Relaxed structures from a DFT study of the reaction RuO4 → RuO3* + O* (opening one of the surface's Si-Si bonds, with one of its O inserted into a bond of the surface) on Si(100)-(2×1), with one Cl on each dimer atom

They can include metastable forms and reference structures, such as a clean host or a free molecule. Learned potentials proposed many of the starting structures, and made any amorphous part.

A slab (Cl8H16O4RuSi56), relaxed in r2SCAN+rVV10 with the first 32 atoms held:
85
Lattice="10.8715 0 0 0 10.8715 0 0 0 27.5" pbc="T T F"
H 0.805 0.805 6.004
H 6.24 0.804 6
H 1.913 1.913 6.004
H 7.35 1.914 6
H 3.523 3.523 6.004
H 8.958 3.522 6
H 4.63 4.63 6.004
H 10.068 4.632 6
H 0.804 6.24 6
H 6.241 6.241 6.004
H 7.348 7.348 6.004
H 1.914 7.35 6
H 3.522 8.958 6
H 8.959 8.959 6.004
H 4.632 10.068 6
H 10.066 10.066 6.004
Si 0 0 6.927
Si 5.436 0 6.927
Si 2.718 2.718 6.927
Si 8.154 2.718 6.927
Si 0 5.436 6.927
Si 5.436 5.436 6.927
Si 2.718 8.154 6.927
Si 8.154 8.154 6.927
Si 4.077 1.359 8.286
Si 9.513 1.359 8.286
Si 1.359 4.077 8.286
Si 6.795 4.077 8.286
Si 4.077 6.795 8.286
Si 9.513 6.795 8.286
Si 1.359 9.513 8.286
Si 6.795 9.513 8.286
Si 5.461 2.699 9.647
Si 10.826 2.752 9.64
Si 2.738 5.44 9.618
Si 8.163 5.419 9.644
Si 0.014 8.143 9.628
Si 5.42 8.165 9.65
Si 2.739 10.846 9.64
Si 8.13 0.021 9.677
Si 1.325 1.349 10.888
Si 4.087 4.066 10.945
Si 1.431 6.833 10.978
Si 6.761 6.752 10.952
Si 9.489 9.461 10.963
Si 6.802 1.405 11.114
Si 9.493 4.101 11.088
Si 4.095 9.517 11.073
Si 10.833 0.014 12.229
Si 2.691 2.686 12.205
Si 5.402 5.429 12.325
Si 0.121 5.461 12.319
Si 8.126 8.058 12.309
Si 2.713 8.173 12.457
Si 5.451 10.87 12.471
Si 8.108 2.813 12.563
Si 9.746 6.933 13.628
Si 9.541 1.321 13.706
Si 3.962 1.388 13.68
Si 1.426 4.023 13.656
Si 6.875 9.44 13.731
Si 1.324 9.653 13.688
Si 4.074 6.739 13.758
Si 6.625 4.183 13.909
Si 2.165 0.568 14.931
Si 0.457 2.265 14.881
Si 4.81 3.13 14.941
Si 10.443 8.766 14.917
Si 8.665 10.389 14.937
Si 3.149 4.912 14.977
Si 5.764 7.822 15.001
Cl 9.385 5.524 15.16
Si 6.74 5.78 15.753
Cl 5.343 2.265 16.739
O 5.397 5.319 16.693
Cl 4.943 8.722 16.667
Cl 10.771 2.73 16.81
Cl 2.346 5.402 16.807
Cl 0.016 8.209 16.838
Cl 2.464 0.146 16.919
Cl 8.191 10.811 16.891
O 7.627 5.858 17.19
Ru 6.22 5.462 18.407
O 6.463 3.957 19.084
O 5.718 6.827 19.223

A slab (Cl8H16O4RuSi56), relaxed in r2SCAN+rVV10 with the first 32 atoms held:
85
Lattice="10.8715 0 0 0 10.8715 0 0 0 27.5" pbc="T T F"
H 0.805 0.805 6.004
H 6.24 0.804 6
H 1.913 1.913 6.004
H 7.35 1.914 6
H 3.523 3.523 6.004
H 8.958 3.522 6
H 4.63 4.63 6.004
H 10.068 4.632 6
H 0.804 6.24 6
H 6.241 6.241 6.004
H 7.348 7.348 6.004
H 1.914 7.35 6
H 3.522 8.958 6
H 8.959 8.959 6.004
H 4.632 10.068 6
H 10.066 10.066 6.004
Si 0 0 6.927
Si 5.436 0 6.927
Si 2.718 2.718 6.927
Si 8.154 2.718 6.927
Si 0 5.436 6.927
Si 5.436 5.436 6.927
Si 2.718 8.154 6.927
Si 8.154 8.154 6.927
Si 4.077 1.359 8.286
Si 9.513 1.359 8.286
Si 1.359 4.077 8.286
Si 6.795 4.077 8.286
Si 4.077 6.795 8.286
Si 9.513 6.795 8.286
Si 1.359 9.513 8.286
Si 6.795 9.513 8.286
Si 5.468 2.689 9.636
Si 10.842 2.748 9.637
Si 8.14 5.442 9.643
Si 2.7 5.457 9.625
Si 5.435 8.16 9.646
Si 2.758 10.831 9.626
Si 8.136 0.023 9.67
Si 0.007 8.142 9.656
Si 1.368 1.341 10.869
Si 4.072 4.061 10.889
Si 9.475 4.106 11.039
Si 6.777 6.794 10.995
Si 9.474 9.481 10.984
Si 6.811 1.4 11.106
Si 1.394 6.813 11.05
Si 4.109 9.497 11.06
Si 0.004 0.024 12.207
Si 2.741 2.67 12.192
Si 5.338 5.441 12.26
Si 0.011 5.432 12.375
Si 8.134 8.115 12.392
Si 8.137 2.828 12.529
Si 2.754 8.16 12.471
Si 5.478 10.844 12.451
Si 1.303 3.889 13.553
Si 1.355 9.626 13.649
Si 4.026 1.347 13.657
Si 9.603 1.359 13.665
Si 9.654 6.892 13.744
Si 6.562 4.188 13.79
Si 3.982 6.62 13.779
Si 6.896 9.539 13.823
Si 2.242 0.499 14.885
Si 0.527 2.157 14.896
Si 2.736 5.003 14.912
O 6.972 5.433 14.941
Si 10.482 8.78 14.9
Si 8.779 10.466 14.879
Si 5.017 2.931 15.026
O 3.77 3.872 15.532
Si 8.342 6.235 15.524
Ru 5.209 6.348 15.75
Si 6.347 8.319 15.754
O 7.868 7.686 16.107
Cl 1.556 5.787 16.375
Cl 5.939 2.237 16.705
Cl 2.706 0.058 16.832
Cl 8.584 0.152 16.849
Cl 0.253 2.584 16.882
Cl 0.033 8.525 16.894
Cl 9.012 5.099 17.047
O 4.411 6.088 17.194
Cl 5.698 9.469 17.3

A slab (Cl8H16O4RuSi56), relaxed in r2SCAN+rVV10 with the first 32 atoms held:
85
Lattice="10.8715 0 0 0 10.8715 0 0 0 27.5" pbc="T T F"
H 0.805 0.805 6.004
H 6.24 0.804 6
H 1.913 1.913 6.004
H 7.35 1.914 6
H 3.523 3.523 6.004
H 8.958 3.522 6
H 4.63 4.63 6.004
H 10.068 4.632 6
H 0.804 6.24 6
H 6.241 6.241 6.004
H 7.348 7.348 6.004
H 1.914 7.35 6
H 3.522 8.958 6
H 8.959 8.959 6.004
H 4.632 10.068 6
H 10.066 10.066 6.004
Si 0 0 6.927
Si 5.436 0 6.927
Si 2.718 2.718 6.927
Si 8.154 2.718 6.927
Si 0 5.436 6.927
Si 5.436 5.436 6.927
Si 2.718 8.154 6.927
Si 8.154 8.154 6.927
Si 4.077 1.359 8.286
Si 9.513 1.359 8.286
Si 1.359 4.077 8.286
Si 6.795 4.077 8.286
Si 4.077 6.795 8.286
Si 9.513 6.795 8.286
Si 1.359 9.513 8.286
Si 6.795 9.513 8.286
Si 10.856 2.738 9.642
Si 2.73 5.443 9.639
Si 8.17 5.412 9.637
Si 0.001 8.135 9.625
Si 5.422 8.165 9.641
Si 2.731 10.868 9.644
Si 8.134 0.024 9.655
Si 5.446 2.702 9.659
Si 6.793 6.774 10.935
Si 9.506 9.5 10.941
Si 1.366 1.384 10.951
Si 4.092 4.082 10.987
Si 1.364 6.794 10.996
Si 4.077 9.514 11.04
Si 6.781 1.362 11.089
Si 9.511 4.078 11.056
Si 10.868 0.005 12.249
Si 2.715 2.736 12.325
Si 5.45 5.466 12.329
Si 8.141 8.121 12.265
Si 0.065 5.414 12.392
Si 2.658 8.186 12.38
Si 8.156 2.737 12.472
Si 5.448 10.815 12.465
Si 4.002 6.767 13.643
Si 9.677 6.962 13.599
Si 9.498 1.239 13.706
Si 4.021 1.351 13.719
Si 6.809 9.337 13.749
Si 1.361 9.643 13.725
Si 1.317 3.982 13.795
Si 6.72 4.1 13.781
Si 0.4 2.111 14.939
Si 10.448 8.777 14.901
Si 8.593 10.297 14.933
Si 2.217 0.565 14.968
Si 5.118 2.939 15.007
O 7.45 4.988 15.043
Si 2.929 5.173 14.993
Si 5.452 7.888 15.047
Si 8.748 5.993 15.426
O 4.016 4.05 15.492
Cl 4.485 9.2 16.307
Ru 6.237 6.169 16.449
O 7.969 7.06 16.352
Cl 10.096 5.016 16.55
Cl 6.015 2.252 16.706
Cl 2.298 6.121 16.678
Cl 10.683 2.086 16.917
Cl 0.022 8.471 16.883
Cl 8.126 10.571 16.909
Cl 2.586 0.515 16.996
O 5.289 5.812 17.739

A slab (Cl8H16O4RuSi56), relaxed in r2SCAN+rVV10 with the first 32 atoms held:
85
Lattice="10.8715 0 0 0 10.8715 0 0 0 27.5" pbc="T T F"
H 0.805 0.805 6.004
H 6.24 0.804 6
H 1.913 1.913 6.004
H 7.35 1.914 6
H 3.523 3.523 6.004
H 8.958 3.522 6
H 4.63 4.63 6.004
H 10.068 4.632 6
H 0.804 6.24 6
H 6.241 6.241 6.004
H 7.348 7.348 6.004
H 1.914 7.35 6
H 3.522 8.958 6
H 8.959 8.959 6.004
H 4.632 10.068 6
H 10.066 10.066 6.004
Si 0 0 6.927
Si 5.436 0 6.927
Si 2.718 2.718 6.927
Si 8.154 2.718 6.927
Si 0 5.436 6.927
Si 5.436 5.436 6.927
Si 2.718 8.154 6.927
Si 8.154 8.154 6.927
Si 4.077 1.359 8.286
Si 9.513 1.359 8.286
Si 1.359 4.077 8.286
Si 6.795 4.077 8.286
Si 4.077 6.795 8.286
Si 9.513 6.795 8.286
Si 1.359 9.513 8.286
Si 6.795 9.513 8.286
Si 0.01 2.71 9.645
Si 5.444 2.702 9.63
Si 2.709 5.449 9.644
Si 8.194 5.395 9.623
Si 5.405 8.189 9.633
Si 8.148 10.867 9.643
Si 2.714 0.003 9.665
Si 10.869 8.167 9.659
Si 4.085 4.071 10.949
Si 6.812 6.796 10.858
Si 1.319 1.332 11.017
Si 6.77 1.329 11.015
Si 9.527 4.037 11.043
Si 1.365 6.812 11.037
Si 9.555 9.585 11.009
Si 4.067 9.531 11.074
Si 5.467 5.488 12.21
Si 8.168 8.112 12.194
Si 2.746 2.693 12.294
Si 8.105 2.684 12.372
Si 0.038 5.407 12.4
Si 5.44 0.007 12.478
Si 10.716 0.184 12.467
Si 2.657 8.22 12.454
Si 6.679 4.077 13.624
Si 4.082 6.732 13.61
Si 9.523 6.843 13.626
Si 1.476 4.07 13.721
Si 6.881 9.392 13.657
Si 1.247 9.65 13.743
Si 4.041 1.4 13.818
Si 8.952 1.375 14.156
Si 8.214 5.339 14.829
Si 3.267 4.995 14.909
Si 5.545 7.978 14.895
Si 10.419 8.557 14.946
Si 2.224 0.493 15.045
Si 4.932 3.254 14.959
Si 8.617 10.113 15.03
O 7.737 2.059 15.156
O 10.111 2.072 15.195
Si 0.849 2.432 15.248
O 9.093 4.541 15.897
Cl 6.839 6.664 16.147
Cl 4.696 9 16.429
Ru 8.688 2.776 16.689
Cl 2.977 5.78 16.796
Cl 0.006 7.887 16.837
Cl 5.299 2.916 16.959
Cl 8.11 10.342 17.034
Cl 2.377 0.024 17.057
Cl 1.054 3.097 17.183
O 8.438 2.596 18.287

A slab (Cl8H16O4RuSi56), relaxed in r2SCAN+rVV10 with the first 32 atoms held:
85
Lattice="10.8715 0 0 0 10.8715 0 0 0 27.5" pbc="T T F"
H 0.805 0.805 6.004
H 6.24 0.804 6
H 1.913 1.913 6.004
H 7.35 1.914 6
H 3.523 3.523 6.004
H 8.958 3.522 6
H 4.63 4.63 6.004
H 10.068 4.632 6
H 0.804 6.24 6
H 6.241 6.241 6.004
H 7.348 7.348 6.004
H 1.914 7.35 6
H 3.522 8.958 6
H 8.959 8.959 6.004
H 4.632 10.068 6
H 10.066 10.066 6.004
Si 0 0 6.927
Si 5.436 0 6.927
Si 2.718 2.718 6.927
Si 8.154 2.718 6.927
Si 0 5.436 6.927
Si 5.436 5.436 6.927
Si 2.718 8.154 6.927
Si 8.154 8.154 6.927
Si 4.077 1.359 8.286
Si 9.513 1.359 8.286
Si 1.359 4.077 8.286
Si 6.795 4.077 8.286
Si 4.077 6.795 8.286
Si 9.513 6.795 8.286
Si 1.359 9.513 8.286
Si 6.795 9.513 8.286
Si 2.721 0.02 9.608
Si 8.135 0.017 9.639
Si 10.847 2.75 9.645
Si 2.696 5.449 9.645
Si 0.028 8.119 9.643
Si 5.437 8.141 9.62
Si 5.458 2.703 9.651
Si 8.164 5.417 9.694
Si 1.344 1.37 10.93
Si 4.047 4.055 10.945
Si 9.499 9.484 10.911
Si 4.119 9.559 10.927
Si 6.721 6.758 11.012
Si 6.821 1.377 11.071
Si 9.568 4.097 11.124
Si 1.374 6.786 11.084
Si 10.829 0.011 12.218
Si 2.737 2.67 12.285
Si 8.175 8.1 12.254
Si 2.732 8.3 12.293
Si 5.279 5.412 12.386
Si 5.491 10.793 12.383
Si 8.159 2.754 12.482
Si 0.11 5.405 12.579
Si 4.02 1.224 13.632
Si 1.262 9.566 13.644
Si 9.589 1.319 13.722
Si 4.106 7.069 13.712
Si 6.935 9.461 13.706
Si 6.672 4.101 13.766
Si 9.443 6.79 13.753
Si 1.606 3.98 13.884
Si 2.207 0.418 14.913
Si 0.537 2.17 14.945
Si 5.121 2.769 14.942
Si 10.376 8.618 14.89
Si 8.727 10.365 14.937
Si 7.599 5.915 14.976
Si 5.992 7.729 14.963
Cl 2.488 6.936 15.109
Si 3.385 4.203 15.571
O 4.468 5.352 16.223
Cl 5.939 2.018 16.674
Cl 10.858 8.158 16.841
Cl 2.727 10.779 16.836
Cl 10.773 2.584 16.859
Cl 8.045 5.443 16.928
Cl 5.521 8.332 16.87
Cl 8.372 10.67 16.937
O 2.705 4.011 17.085
Ru 3.832 5.247 18.015
O 2.954 6.611 18.409
O 4.953 4.471 18.977

A slab (Cl8H16O4RuSi56), relaxed in r2SCAN+rVV10 with the first 32 atoms held:
85
Lattice="10.8715 0 0 0 10.8715 0 0 0 27.5" pbc="T T F"
H 0.805 0.805 6.004
H 6.24 0.804 6
H 1.913 1.913 6.004
H 7.35 1.914 6
H 3.523 3.523 6.004
H 8.958 3.522 6
H 4.63 4.63 6.004
H 10.068 4.632 6
H 0.804 6.24 6
H 6.241 6.241 6.004
H 7.348 7.348 6.004
H 1.914 7.35 6
H 3.522 8.958 6
H 8.959 8.959 6.004
H 4.632 10.068 6
H 10.066 10.066 6.004
Si 0 0 6.927
Si 5.436 0 6.927
Si 2.718 2.718 6.927
Si 8.154 2.718 6.927
Si 0 5.436 6.927
Si 5.436 5.436 6.927
Si 2.718 8.154 6.927
Si 8.154 8.154 6.927
Si 4.077 1.359 8.286
Si 9.513 1.359 8.286
Si 1.359 4.077 8.286
Si 6.795 4.077 8.286
Si 4.077 6.795 8.286
Si 9.513 6.795 8.286
Si 1.359 9.513 8.286
Si 6.795 9.513 8.286
Si 8.139 0.015 9.64
Si 5.46 2.695 9.64
Si 10.857 2.741 9.635
Si 8.172 5.422 9.644
Si 2.692 5.462 9.646
Si 5.412 8.169 9.635
Si 2.733 10.853 9.644
Si 0.025 8.129 9.657
Si 1.354 1.366 10.93
Si 4.078 4.077 10.914
Si 6.787 6.801 10.931
Si 9.511 9.514 10.937
Si 6.801 1.353 11.065
Si 9.544 4.101 11.056
Si 1.364 6.791 11.101
Si 4.053 9.481 11.058
Si 2.721 2.733 12.245
Si 5.42 5.435 12.247
Si 10.865 0.015 12.26
Si 8.139 8.162 12.261
Si 8.198 2.723 12.418
Si 5.431 10.828 12.42
Si 0.011 5.432 12.509
Si 2.721 8.143 12.511
Si 3.985 1.347 13.645
Si 6.808 4.169 13.643
Si 9.57 1.322 13.737
Si 9.452 6.895 13.743
Si 6.834 9.458 13.739
Si 1.26 9.575 13.744
Si 1.452 3.994 13.761
Si 4.16 6.703 13.765
Si 5.287 2.868 14.83
Si 2.209 0.483 14.943
Si 7.673 5.945 14.941
Si 8.605 10.424 14.94
Si 0.51 2.207 14.955
Si 5.951 7.644 14.956
Si 10.281 8.745 14.973
Si 2.882 5.27 15.162
Cl 1.369 6.766 15.38
O 4.223 3.937 15.606
Cl 6.193 1.96 16.42
Cl 0.045 2.736 16.893
O 2.853 5.293 16.871
Cl 8.176 5.372 16.853
Cl 5.433 8.107 16.897
Cl 2.779 10.847 16.854
Cl 8.283 10.755 16.948
Cl 10.506 8.519 17.019
Ru 4.078 4.065 17.547
O 3.216 2.806 18.222
O 5.326 4.922 18.249

A slab (Cl8H16O4RuSi56), relaxed in r2SCAN+rVV10 with the first 32 atoms held:
85
Lattice="10.8715 0 0 0 10.8715 0 0 0 27.5" pbc="T T F"
H 0.805 0.805 6.004
H 6.24 0.804 6
H 1.913 1.913 6.004
H 7.35 1.914 6
H 3.523 3.523 6.004
H 8.958 3.522 6
H 4.63 4.63 6.004
H 10.068 4.632 6
H 0.804 6.24 6
H 6.241 6.241 6.004
H 7.348 7.348 6.004
H 1.914 7.35 6
H 3.522 8.958 6
H 8.959 8.959 6.004
H 4.632 10.068 6
H 10.066 10.066 6.004
Si 0 0 6.927
Si 5.436 0 6.927
Si 2.718 2.718 6.927
Si 8.154 2.718 6.927
Si 0 5.436 6.927
Si 5.436 5.436 6.927
Si 2.718 8.154 6.927
Si 8.154 8.154 6.927
Si 4.077 1.359 8.286
Si 9.513 1.359 8.286
Si 1.359 4.077 8.286
Si 6.795 4.077 8.286
Si 4.077 6.795 8.286
Si 9.513 6.795 8.286
Si 1.359 9.513 8.286
Si 6.795 9.513 8.286
Si 5.433 2.715 9.619
Si 10.866 2.717 9.632
Si 8.183 5.415 9.624
Si 2.7 5.458 9.639
Si 5.412 8.176 9.64
Si 8.147 10.869 9.63
Si 0.039 8.144 9.696
Si 2.721 10.849 9.666
Si 4.069 4.089 10.93
Si 6.795 6.784 10.897
Si 1.304 1.325 10.973
Si 6.774 1.345 10.981
Si 9.536 4.072 11.021
Si 9.542 9.578 10.992
Si 1.423 6.79 11.121
Si 4.075 9.498 11.09
Si 2.717 2.686 12.221
Si 5.444 5.453 12.244
Si 8.165 8.12 12.219
Si 8.104 2.72 12.313
Si 5.44 0.021 12.44
Si 10.764 0.115 12.436
Si 0.037 5.39 12.444
Si 2.79 8.151 12.575
Si 6.679 4.054 13.641
Si 6.929 9.504 13.624
Si 4.01 1.402 13.7
Si 1.495 4.008 13.711
Si 9.476 6.796 13.655
Si 1.268 9.571 13.736
Si 4.336 6.749 13.84
Si 9.066 1.38 13.983
Si 4.902 3.173 14.945
Si 3.251 4.964 14.895
Si 7.958 5.55 14.916
Si 10.416 8.507 14.946
Si 2.3 0.398 14.972
O 7.803 1.954 15.01
Si 8.655 10.095 15.004
O 10.144 2.086 15.122
Si 0.911 2.332 15.27
Si 6.038 6.869 15.629
O 8.872 4.613 15.897
Ru 8.63 2.792 16.546
Cl 2.464 5.745 16.638
Cl 5.847 8.688 16.604
Cl 5.226 2.386 16.825
Cl 2.859 10.55 16.82
Cl 10.794 7.976 16.895
Cl 8.518 10.703 16.985
Cl 5.682 5.592 17.233
Cl 1.114 2.779 17.259
O 8.33 2.719 18.15

A slab (Cl8H16O4RuSi56), relaxed in r2SCAN+rVV10 with the first 32 atoms held:
85
Lattice="10.8715 0 0 0 10.8715 0 0 0 27.5" pbc="T T F"
H 0.805 0.805 6.004
H 6.24 0.804 6
H 1.913 1.913 6.004
H 7.35 1.914 6
H 3.523 3.523 6.004
H 8.958 3.522 6
H 4.63 4.63 6.004
H 10.068 4.632 6
H 0.804 6.24 6
H 6.241 6.241 6.004
H 1.914 7.35 6
H 7.348 7.348 6.004
H 3.522 8.958 6
H 8.959 8.959 6.004
H 4.632 10.068 6
H 10.066 10.066 6.004
Si 0 0 6.927
Si 5.436 0 6.927
Si 2.718 2.718 6.927
Si 8.154 2.718 6.927
Si 0 5.436 6.927
Si 5.436 5.436 6.927
Si 2.718 8.154 6.927
Si 8.154 8.154 6.927
Si 4.077 1.359 8.286
Si 9.513 1.359 8.286
Si 1.359 4.077 8.286
Si 6.795 4.077 8.286
Si 4.077 6.795 8.286
Si 9.513 6.795 8.286
Si 1.359 9.513 8.286
Si 6.795 9.513 8.286
Si 10.846 2.75 9.638
Si 2.692 5.442 9.638
Si 0.037 8.12 9.636
Si 5.433 8.167 9.615
Si 2.743 10.861 9.632
Si 8.128 0.012 9.653
Si 5.448 2.706 9.663
Si 8.17 5.415 9.665
Si 1.38 1.396 10.91
Si 6.755 6.783 10.941
Si 9.513 9.478 10.917
Si 4.052 4.081 10.957
Si 4.144 9.546 11.009
Si 6.794 1.362 11.095
Si 9.525 4.074 11.102
Si 1.376 6.786 11.066
Si 10.817 0.082 12.178
Si 8.14 8.122 12.244
Si 2.706 2.724 12.31
Si 5.345 5.484 12.306
Si 2.843 8.159 12.332
Si 8.136 2.723 12.506
Si 0.02 5.441 12.5
Si 5.443 10.853 12.492
Si 1.328 9.55 13.371
Si 9.597 1.295 13.743
Si 6.604 4.092 13.71
Si 9.222 6.622 13.692
Si 6.938 9.488 13.72
Si 4.004 1.386 13.754
Si 1.415 4.027 13.798
Si 4.295 6.97 13.878
O 0.506 8.291 14.088
O 1.832 10.163 14.851
Si 8.72 10.357 14.946
Si 0.43 2.287 14.994
Si 4.968 3.075 15.002
Si 7.524 5.785 14.974
Si 6.165 7.734 15.026
Ru 2.546 8.056 15.029
Si 10 8.312 15.047
O 3.619 6.08 15.154
Si 2.311 0.816 15.28
Si 3.109 4.538 15.372
O 3.045 8.256 16.647
Cl 5.807 2.45 16.773
Cl 10.494 2.801 16.814
Cl 8.094 5.303 16.885
Cl 8.285 10.849 16.892
Cl 10.561 7.992 16.979
Cl 5.903 8.212 16.994
Cl 2.813 0.742 17.24
Cl 2.549 4.424 17.323

A slab (Cl8H16O4RuSi56), relaxed in r2SCAN+rVV10 with the first 32 atoms held:
85
Lattice="10.8715 0 0 0 10.8715 0 0 0 27.5" pbc="T T F"
H 0.805 0.805 6.004
H 6.24 0.804 6
H 1.913 1.913 6.004
H 7.35 1.914 6
H 3.523 3.523 6.004
H 8.958 3.522 6
H 4.63 4.63 6.004
H 10.068 4.632 6
H 0.804 6.24 6
H 6.241 6.241 6.004
H 1.914 7.35 6
H 7.348 7.348 6.004
H 3.522 8.958 6
H 8.959 8.959 6.004
H 4.632 10.068 6
H 10.066 10.066 6.004
Si 0 0 6.927
Si 5.436 0 6.927
Si 2.718 2.718 6.927
Si 8.154 2.718 6.927
Si 0 5.436 6.927
Si 5.436 5.436 6.927
Si 2.718 8.154 6.927
Si 8.154 8.154 6.927
Si 4.077 1.359 8.286
Si 9.513 1.359 8.286
Si 1.359 4.077 8.286
Si 6.795 4.077 8.286
Si 4.077 6.795 8.286
Si 9.513 6.795 8.286
Si 1.359 9.513 8.286
Si 6.795 9.513 8.286
Si 8.125 0.018 9.635
Si 10.846 2.746 9.635
Si 2.731 5.425 9.628
Si 0.018 8.117 9.635
Si 5.438 8.163 9.633
Si 2.742 10.865 9.612
Si 5.434 2.728 9.703
Si 8.156 5.422 9.663
Si 1.374 1.372 10.892
Si 9.504 9.504 10.904
Si 1.372 6.731 11.009
Si 6.762 6.783 10.979
Si 4.106 9.541 11.001
Si 6.787 1.327 11.095
Si 9.505 4.068 11.079
Si 4.105 4.176 11.053
Si 10.841 0.037 12.183
Si 8.193 8.115 12.249
Si 2.737 2.688 12.251
Si 2.687 8.206 12.26
Si 8.107 2.728 12.472
Si 0.081 5.355 12.458
Si 5.338 5.665 12.479
Si 5.458 10.787 12.512
Si 1.292 9.564 13.568
Si 9.498 1.233 13.673
Si 4.057 1.395 13.714
Si 6.691 4.181 13.716
Si 9.574 6.817 13.654
Si 1.292 3.752 13.759
Si 6.902 9.328 13.799
Si 3.866 7.168 14.037
O 2.857 6.02 14.583
Si 2.213 0.439 14.794
Si 7.967 5.72 14.932
O 3.207 8.552 14.904
Si 10.444 8.636 14.874
Si 8.694 10.318 14.906
Si 0.402 1.99 14.959
Si 4.951 3.186 14.976
Si 2.937 4.52 15.206
O 4.986 7.124 15.423
Si 6.589 7.571 15.383
Ru 3.855 8.491 16.635
Cl 8.748 4.937 16.669
Cl 8.266 0.15 16.797
Cl 0.167 8.138 16.79
Cl 2.82 10.76 16.795
Cl 5.57 2.589 16.853
Cl 0.082 2.346 16.959
Cl 2.626 4.691 17.225
Cl 7.012 8.018 17.346
O 3.62 8.124 18.211

A slab (Cl8H16O4RuSi56), relaxed in r2SCAN+rVV10 with the first 32 atoms held:
85
Lattice="10.8715 0 0 0 10.8715 0 0 0 27.5" pbc="T T F"
H 0.805 0.805 6.004
H 6.24 0.804 6
H 1.913 1.913 6.004
H 7.35 1.914 6
H 3.523 3.523 6.004
H 8.958 3.522 6
H 4.63 4.63 6.004
H 10.068 4.632 6
H 0.804 6.24 6
H 6.241 6.241 6.004
H 1.914 7.35 6
H 7.348 7.348 6.004
H 3.522 8.958 6
H 8.959 8.959 6.004
H 4.632 10.068 6
H 10.066 10.066 6.004
Si 0 0 6.927
Si 5.436 0 6.927
Si 2.718 2.718 6.927
Si 8.154 2.718 6.927
Si 0 5.436 6.927
Si 5.436 5.436 6.927
Si 2.718 8.154 6.927
Si 8.154 8.154 6.927
Si 4.077 1.359 8.286
Si 9.513 1.359 8.286
Si 1.359 4.077 8.286
Si 6.795 4.077 8.286
Si 4.077 6.795 8.286
Si 9.513 6.795 8.286
Si 1.359 9.513 8.286
Si 6.795 9.513 8.286
Si 2.728 0 9.616
Si 10.843 2.751 9.642
Si 2.69 5.442 9.644
Si 0.029 8.123 9.641
Si 5.445 8.163 9.61
Si 8.136 0.012 9.665
Si 5.448 2.706 9.654
Si 8.169 5.415 9.658
Si 1.365 1.381 10.911
Si 6.762 6.781 10.947
Si 9.531 9.486 10.943
Si 4.049 4.067 10.95
Si 4.138 9.555 10.961
Si 6.795 1.376 11.09
Si 9.518 4.084 11.095
Si 1.349 6.774 11.076
Si 0.019 0.028 12.235
Si 2.682 2.719 12.293
Si 5.371 5.438 12.295
Si 2.854 8.147 12.276
Si 8.141 8.133 12.26
Si 5.397 0.02 12.455
Si 8.16 2.723 12.501
Si 10.852 5.438 12.534
Si 1.412 9.478 13.446
Si 9.6 1.273 13.723
Si 6.646 4.098 13.717
Si 4.213 6.927 13.709
Si 6.858 9.505 13.666
Si 3.984 1.424 13.762
Si 1.361 3.971 13.789
Si 9.199 6.646 13.763
O 0.493 8.332 14.206
Si 5.979 7.778 14.939
O 2.014 10.05 14.896
Si 8.595 10.405 14.909
Si 0.418 2.221 15.023
Si 4.945 3.163 14.961
Si 7.43 5.864 14.997
O 3.351 6.226 14.968
Si 9.928 8.425 15.046
Si 2.326 0.756 15.303
Si 3.064 4.62 15.267
Ru 1.907 7.9 15.98
Cl 8.089 0.002 16.848
Cl 5.722 2.594 16.783
Cl 10.44 2.789 16.813
Cl 5.436 8.33 16.841
Cl 8.002 5.516 16.944
Cl 10.686 8.53 17.021
Cl 2.592 4.277 17.219
Cl 2.836 0.65 17.27
O 2.474 7.163 17.368

A slab (Cl8H16O4RuSi56), relaxed in r2SCAN+rVV10 with the first 32 atoms held:
85
Lattice="10.8715 0 0 0 10.8715 0 0 0 27.5" pbc="T T F"
H 0.805 0.805 6.004
H 6.24 0.804 6
H 1.913 1.913 6.004
H 7.35 1.914 6
H 3.523 3.523 6.004
H 8.958 3.522 6
H 4.63 4.63 6.004
H 10.068 4.632 6
H 0.804 6.24 6
H 6.241 6.241 6.004
H 7.348 7.348 6.004
H 1.914 7.35 6
H 3.522 8.958 6
H 8.959 8.959 6.004
H 4.632 10.068 6
H 10.066 10.066 6.004
Si 0 0 6.927
Si 5.436 0 6.927
Si 2.718 2.718 6.927
Si 8.154 2.718 6.927
Si 0 5.436 6.927
Si 5.436 5.436 6.927
Si 2.718 8.154 6.927
Si 8.154 8.154 6.927
Si 4.077 1.359 8.286
Si 9.513 1.359 8.286
Si 1.359 4.077 8.286
Si 6.795 4.077 8.286
Si 4.077 6.795 8.286
Si 9.513 6.795 8.286
Si 1.359 9.513 8.286
Si 6.795 9.513 8.286
Si 8.129 0.022 9.625
Si 5.444 2.704 9.649
Si 2.704 5.443 9.649
Si 8.18 5.411 9.632
Si 0.022 8.129 9.625
Si 5.411 8.179 9.632
Si 10.864 2.736 9.665
Si 2.736 10.864 9.665
Si 6.811 6.811 10.89
Si 9.538 9.538 10.886
Si 6.769 1.332 11.049
Si 1.402 1.402 10.992
Si 4.087 4.087 10.969
Si 1.332 6.769 11.048
Si 9.486 4.065 11.079
Si 4.066 9.486 11.08
Si 0.007 0.007 12.246
Si 5.473 5.473 12.239
Si 8.179 8.179 12.182
Si 8.112 2.672 12.447
Si 2.764 2.763 12.384
Si 2.672 8.112 12.447
Si 10.833 5.445 12.467
Si 5.446 10.833 12.467
Si 9.559 1.298 13.704
Si 6.879 4.267 13.672
Si 4.268 6.879 13.673
Si 9.479 6.964 13.673
Si 6.965 9.478 13.672
Si 1.297 9.558 13.704
Si 4.028 1.317 13.789
Si 1.318 4.028 13.788
Si 2.157 0.46 14.935
Si 0.461 2.157 14.935
Si 10.388 8.704 14.926
Si 8.704 10.388 14.926
O 5.876 3.828 14.973
Si 8.016 5.772 14.997
O 3.83 5.876 14.975
Si 5.772 8.017 14.997
Si 4.816 2.685 15.5
Si 2.686 4.816 15.5
O 3.493 3.492 16.001
Ru 5.976 5.978 16.072
Cl 9.295 4.864 16.343
Cl 4.868 9.298 16.343
Cl 2.372 0.091 16.947
Cl 0.093 2.373 16.947
Cl 10.739 8.263 16.896
Cl 8.264 10.74 16.896
Cl 5.616 1.836 17.144
Cl 1.835 5.617 17.143
O 6.694 6.7 17.449
